* rhombohedral IrNi2Sr (No. 160): r²SCAN average Bader volume of Sr 20.5 Å³, average Bader volume of Ni 16.7 Å³, average Bader volume of Ir 25.2 Å³